Calculated properties

ωB97X-D3(BJ) predicts that gaseous WEtCl5 (name: pentachloro(ethyl)tungsten) has a largest chlorine–tungsten–chlorine bond angle of 173 degrees.